Q: What does mBEEF give for a (110) film of IrRh4 (about 8 Å thick ({210} on the underlying cubic axes), with Pt for the outermost Rh)?
A: The density of states within about 0.2 eV of the Fermi energy is 1.270 states/eV per atom.